| Crystal | Space group | System | Method | Remark | Result |
|---|---|---|---|---|---|
| bare Cu(111) surface | - | reaction [C5H7O2]* + Hf(NEtMe)4 → NEtMe* + [C5H7O2]Hf(NEtMe)3* (Hf(NEtMe)4 = tetrakis(ethylmethylamido)hafnium) at a full inhibitor layer of acetylacetone (enol) (bound by Hacac → C5H7O2* + ½ H2; 2.7 per nm²), at a gas pressure of 10 Pa, in a 1.48 nm² simulation cell | transition-state theory on optB88-vdW//r2SCAN+rVV10 | not checked against measurements; from a constrained structure, not a true saddle; the product can fall back, so it assumes a further step that takes 1 s; with estimated vibrations | log10(r_net / s⁻¹) per site at 150 °C, competing reactions neglected -8.1; log10(r_net / s⁻¹) per site at 250 °C, competing reactions neglected -9.4; log10(r_net / s⁻¹) per site at 350 °C, competing reactions neglected -10.5 |
| two-step Ru(C6H6)(1,3-CHD) → O2 dosing sequence for thermal atomic layer deposition of Ru on the (10-15) face of Ru | - | doses: 10 Pa for 2 s then 100 Pa for 10 s, with 5 s purges, chd: 1,3-cyclohexadiene | a mean-field microkinetic model on optB88-vdW//rev-vdW-DF2 (worse than guessing on published processes) | this model missed its lab check; every site acts as a step edge in the model; the precursor already loosens a ligand as it lands; the model has no sink for the precursor's carbon, so any that stays limits growth; no sign that the precursor is stable; saturation is unsure, as dense layers rebuild the surface; near this end, the cycles swing, perhaps falsely, and their mean is taken | upper temperature limit of the ALD window (scanned from 50 to 400 °C) 275 °C |
| bare W(110) surface | - | HfCl4 adsorbed on a full inhibitor layer of hexanethiol (bound by HexSH → C6H13S* + ½ H2; 6.1 per nm²), supercell area of 1.48 nm² | rev-vdW-DF2//r2SCAN+rVV10 | not checked against measurements | non-dissociative adsorption energy (negative if bound) -0.20 eV |
| GaAs | F-43m | slip by 1/2[1-10] on (111), in the shuffle set, with 10×10²⁰ free holes per cm³ | HSE06 on r2SCAN geometries | not checked against measurements; the cell has little or no gap | γ_usf, relaxed parallel as well as perpendicular to the slip plane 1206 mJ/m² |